Calculated properties

[Zn(C4H4O5)(H2O)5](aq), octahedral, singlet, ligand bound by 1 carboxyl O, protonated at alcohol O; ligand, in any protonation state: L-malate | ωB97M-V/SMD//B3LYP-D4 with no outer waters | IAO charge on Zn: 1.56 e | intrinsic atomic orbital charge on the L-malate ligand: -1.64 e | ⟨q_IAO⟩ of the H₂O ligands: 0.01 e | net atomic charge of the most positive H from IAO population analysis: 0.432 e
gas-phase reaction TiCl4 + Si(CH3)(OSiH3)3 → Ti(CH3)Cl3 + SiCl(OSiH3)3, second reactant: a molecular model of a methyl; surface modeled: a low-k organosilicate | transition-state theory with Eckart tunneling on r2SCAN-D4//ωB97X-D3(BJ) (remark: not checked against measurements; another of the model's groups binds in the highest saddle, which may lie too low) | log10(k∞/cm³ molecule⁻¹ s⁻¹) at 100 °C: -40.7 | log10(k∞/cm³ molecule⁻¹ s⁻¹) at 200 °C: -35.6 | log10(k∞/cm³ molecule⁻¹ s⁻¹) at 300 °C: -32.2 | log10(k∞/cm³ molecule⁻¹ s⁻¹) at 400 °C: -29.8
tetragonal (P42/nmc) Hf0.5Zr0.5O2, clamped to the polar phase's (001) plane at -3% biaxial strain, in its own lowest orientation, one quasi-random Hf16Zr16O64 cell | DFT-PBEsol (remark: the same calculation in r2SCAN+rVV10 missed its lab check) | ΔE relative to the polar Pca2_1 film: 14.4 meV per formula unit
scission of surface-bound CHCC(CH)CHC into surface-bound CHCCHC and CHC on Ru(10-15) | r2SCAN+rVV10//rev-vdW-DF2 (remark: not checked against measurements) | reaction energy at infinite separation of the adsorbed species: -1.02 eV
NH3 on Mo(110) in the presence of preadsorbed Cp (2.3 × 10¹⁴ cm⁻²), supercell area of 1.75 nm² | rev-vdW-DF2 (remark: this method missed its lab check on clean surfaces; the clean surface's cell may differ in width) | ΔΔE_ads vs. clean surface (positive = weaker binding): 0.28 eV
gaseous MoO(OSi(NH2)3)(NH2)Br2 | ωB97X-V | total dipole moment: 7.49 D
one Cu adatom on Cu(111) with substitutional Sb at x = 0.25 in the first atomic layer | DFT-PBEsol (remark: not checked against measurements; the added element's arrangement is assumed) | minimum activation energy for surface diffusion by hopping: 0.307 eV | E_exch, barrier for swapping with a top-layer atom: 0.782 eV
amorphous 2:3:1 indium-gallium-zinc oxide, hydroxyl's O at interstitial H (charge -1; with two electrons trapped on metals) | HSE06 on r2SCAN geometries (remark: such values missed their lab check; a learned potential made the glass; some sites may ionize in a larger cell; some sites include a lasting rearrangement of the glass; most sites are probably less stable than at charge +1) | mean abs(C_Q) of ¹⁷O over 8 sites: 5.45 MHz | lower end of the range of ¹⁷O C_Q magnitudes across 8 sites: 4.79 MHz | ¹⁷O C_Q magnitude (max of 8 sites): 7.03 MHz | 1σ spread in the magnitude of C_Q(¹⁷O) across 8 sites: 0.78 MHz
interstitial O near the interface of amorphous HfO2 on amorphous In3GaZn2O8, 5.8 Å into the amorphous In3GaZn2O8 from interface 2, bonded to 1 O at charge +2, bonded to 1 Ga + 2 In + 1 Zn at charge -2, Fermi level at the VBM of amorphous In3GaZn2O8, against O2 molecules | HISS (remark: one site in one model; the defect moves or rebonds away from this site; not checked against measurements) | formation energy, charge state 0: 1.15 eV | formation energy, charge state -1: 3.58 eV
W5Si3 [I4/mcm], jump of one host Si atom into a neighboring Si vacancy, 2.47 Å jump with fractional vector 0, 0, -0.5, from the 4a Si site to an equivalent one | LAK + a wind-force scattering model (remark: the same calculation in r2SCAN missed its lab check; its sign is often wrong in transition metals) | electron-wind parameter K = ρZ_wind for I ∥ jump vector, counted negative when the wind drives the atom along the electron flow: 22 μΩ cm
isolated system of one neutral nitrogen atom and one neutral technetium atom, lowest-energy state found, classical scattering from the repulsive branch, Tc incident on N at rest, as a function of laboratory energy | scalar-relativistic r2SCAN (remark: not checked against measurements) | nuclear stopping cross-section εn at an incident energy of 799 eV: 417 eV Å² | nuclear stopping cross-section εn at an incident energy of 2397 eV: 788 eV Å² | nuclear stopping cross-section εn at an incident energy of 7990 eV: 1300 eV Å² | nuclear stopping cross-section εn at an incident energy of 23970 eV: 1740 eV Å²
O interstitial in low-density amorphous InGaZnO4 (5.53 g/cm³), at a site where it rests at charge 0 as a peroxide ion, with O bonded to Zn at 2.06 Å, Ga at 2.23 Å, In at 2.43 Å, and O bonded to Zn at 2.03 Å, In at 2.19 Å | DFT-r2SCAN (remark: a learned potential made the glass; not checked against measurements, and a related check on crystals missed; a single hole may be bound too weakly; one site in one model) | effective Hubbard correlation energy U of the defect: 0.02 eV
Si(111), with one H on each top Si atom, etch step (*Si)SiH3 + H(g) → *Si• + SiH4(g) (H• breaking the last Si-Si back bond; once the site has reacted with 2 H2), 1.15 nm² cell | r2SCAN+rVV10 (remark: this method missed its lab check on barriers; its electronic state is in doubt; no saddle was found; semilocal DFT tends to lower or remove radicals' barriers) | largest cumulative energy rise from any state to a later one on the reaction and desorption pathway: 0.21 eV
3C-SiC, point defect Hf_C, 1E20 defects/cm3 of charge +2, Hf shifted off its lattice site (interstitial-like, adjacent vacancy), no phonon scattering by carriers, single-mode RTA, 300 K | r2SCAN + T-matrix and Boltzmann transport (remark: this method missed its lab check on dopants that give free carriers; the defect's scattering is probably a little low; may not be converged in the phonon mesh) | phonon frequency at 50% thermal conductivity accumulation: 1.7 THz | MFP below which phonons contribute 50% of the lattice thermal conductivity: 2100 nm
the gas-phase dissociative ionization e⁻ + BS → B + S⁺ + 2 e⁻ | B2GP-PLYP-D3(BJ)//ωB97X-D3(BJ) (remark: not checked against measurements) | 0 K thermochemical limit for the reaction: 15.99 eV
CuAl [C2/m], 0.2 at% Cu above stoichiometry, axes chosen so that β = 125° | PBEsol + transition-state theory with r2SCAN vibrations (remark: the same calculation in r2SCAN missed its lab check on diffusion in compounds; leaves out a mechanism that could be faster; a lower path may exist) | Arrhenius activation energy of the b-axis mass-transport diffusion coefficient of complete formula units (not a tracer coefficient) at 300 °C: 1.77 eV | lg(D∥b/(cm²/s)) for net, non-tracer transport of complete formula units, T = 100 °C: -25.0 | lg(D∥b/(cm²/s)) for net, non-tracer transport of complete formula units, T = 300 °C: -16.8 | lg(D∥b/(cm²/s)) for net, non-tracer transport of complete formula units, T = 400 °C: -14.5
gas-phase dissociation Ru(Me-amd)2⁻ → Ru(Me-amd)⁻ + Me-amd, Me-amd: N,N'-dimethylacetamidinato | ωB97M-V//ωB97X-D3(BJ) (remark: not checked against measurements; the double hybrid and the other functionals disagree; more diffuse functions might bind the anion more) | energy change on dissociation at 0 K: 4.16 eV
isolated In atom on free-standing monolayer h-BN with a four-atom hole (one N and its 3 neighbours) passivated by one H on each of its 6 rim atoms | RPBE on r2SCAN+rVV10 geometries (remark: not checked against measurements) | activation energy for penetration of the sheet from the site where it lands: 1.85 eV
LaF3(0001) slab, reaction La(hfac)3* → La vacancy + La(hfac)3(g) at a top La atom (originally bonded to 9 F), 1.33 nm² supercell | HSE06-D3(BJ)//r2SCAN+rVV10 (remark: not checked against measurements; a state may be metastable; crowded by its periodic images) | desorption energy of the volatile etch product: 4.22 eV
amorphous ternary oxide containing indium and gallium in a mole ratio of 2 to 1, O atom (bonded to 1 In and 2 Ga at 1.89 to 2.18 Å), pristine structure from quench run 1 | DFT-r2SCAN (remark: such values missed their lab check; a learned potential made the glass) | ¹⁷O quadrupole coupling constant (C_Q): 5.81 MHz | quadrupolar asymmetry parameter ηQ: 0.60
bare Ge(100), with buckled dimers (p(2×2)), C atom (bonded to 2 H, C and S) of intact adsorbed EtSH, coverage 0.78 per nm² | r2SCAN+rVV10 | d_C-H: 1.09 Å | C–C bond length: 1.51 Å | d_C-S: 1.82 Å | height above the topmost non-hydrogen atom of the adsorbate-free surface: 1.5 Å
single gold adatom on suspended monolayer WS2 (1H polytype) without defects | HSE06+rVV10 on r2SCAN+rVV10 geometries (remark: not checked against measurements) | activation energy for penetration of the sheet from the site where it lands: 6.88 eV
wurtzite AlN with 12.5% Sr and 12.5% Ge on the cation sublattice, relaxed lattice parameters and positions (zero stress), one Al36Sr6Ge6N48 SQS, no configurational averaging | DFT (LDA) | static relative permittivity εr normal to c at constant strain: 9.85 | c-axis static dielectric constant, strain-clamped: 10.98
gas-phase ion-pair formation e⁻ + AlBr3(SMe2) → AlBr2(SMe2)⁺ + Br⁻ + e⁻ | CCSD(T)//ωB97X-D3(BJ) (remark: not checked against measurements) | 0 K thermochemical limit for the reaction: 7.17 eV
isolated system of one neutral indium atom and one neutral iodine atom, lowest state found, E_int/Vnn, with Vnn the nuclear repulsion energy | scalar-relativistic r2SCAN (remark: not checked against measurements) | screening function Φ(R = 1.4 Å): 0.00204 | screening function Φ(R = 1.5 Å): 0.00145 | screening function Φ(R = 1.6 Å): 0.00102 | screening function Φ(R = 1.8 Å): 0.000449 | screening function Φ(R = 2 Å): 0.000115 | screening function Φ(R = 2.2 Å): -7.99e-05
bare α-Al2O3(0001), C atom (bonded to 3 H and C; one of 2 alike) of intact adsorbed iPrOH, coverage 0.73 per nm² | HSE06 ΔSCF on r2SCAN+rVV10 geometries | C 1s XPS binding energy referred to the vacuum level of the surface before adsorption and calibrated to a single measured peak: 290.44 eV
surface step Al(Me-amd)(C2H5)2(ads) → Al(Me-amd)(C2H5)(ads) + C2H5(ads) on the Al/Ni termination of NiAl(110), Me-amd: N,N'-dimethylacetamidinate | r2SCAN+rVV10//rev-vdW-DF2 (remark: the same calculation in rev-vdW-DF2 missed its lab check) | activation barrier relative to the adsorbed reactant: 0.21 eV | Ea,app (from the gas-phase reactant): -1.43 eV
Zr2Al [I4/mcm] | DFT-r2SCAN (remark: not checked against measurements) | open Fermi surface sheets as a percentage of total Fermi surface area: 46 % | fraction of the total Fermi surface area in closed electron pockets: 40 % | contribution of closed hole sheets to the total Fermi surface area: 14 %
amorphous SiO2 with 4.1 OH per nm², reaction [C4H12NSi]* + Ru(chd)(CO)3 → [C4H12NSi]Ru(chd)(CO)2* + CO (Ru(chd)(CO)3 = tricarbonyl(1,3-cyclohexadiene)ruthenium) at a full inhibitor layer of bis(dimethylamino)dimethylsilane (bound by SiMe2(NMe2)2 + H* → SiC4H12N* + C2H7N; 2.1 per nm²), less one molecule per cell,, 1.45 nm² cell, gas at 10 Pa | transition-state theory on optB88-vdW//r2SCAN+rVV10 (remark: not checked against measurements; an unconfirmed saddle; one patch of a glass that a learned potential made; the reference layer relaxed to a lower form; the slab has a lower form; with estimated vibrations) | log10(k/s⁻¹) from the adsorbed state at 250 °C: -5.0
the aqueous cleavage of the Si-O bond of Si(NH2)2(OH)-OSiH3 (a cluster model of silicon oxynitride) by acid hydrolysis with H3O⁺, 3 further explicit waters, etchant at 1 mol/L, associative path | LC-ωPBE-D3(BJ)/SMD//B3LYP-D4 (remark: this method missed its lab check; in ωB97M-V/SMD it lies below a neighboring minimum, so is no barrier from that side) | Gibbs energy ΔG of transition state 2 (transfer of hydrogen) relative to the infinitely separated reactants at 25 °C: -12.0 kJ/mol
a free-standing (100) film of 8 cation layers cut from polar orthorhombic (Pca21) HfO2, polar axis c, bare | r2SCAN+rVV10 (remark: not checked against measurements) | projection of the mid-slab polar displacement onto its bulk direction, normalized by the bulk magnitude: 92 % | magnitude of the in-plane cation–anion polar displacement at the film center: 0.263 Å | out-of-plane cation–anion polar displacement magnitude δ⊥ at the film center: 0.000 Å
gaseous Ta(CF3)F4, name: tetrafluoro(trifluoromethyl)tantalum | ωB97X-D3(BJ) | widest F–Ta–F angle: 163 degrees